Computed values

At the r²SCAN level, Ba2TiSnO6 [P4/mmm] (remark: doubtful) shows a hole conductivity effective mass (directional harmonic mean) of 1.441 m_0.

At the PBEsol level, AlGaSb2 [P3m1] (uniaxial strain ∥ [11-20]: +1.5%) (remark: doubtful: the gap is so narrow that the bands may be inverted) shows a hole conductivity effective mass (directional harmonic mean) of 0.075 m_0.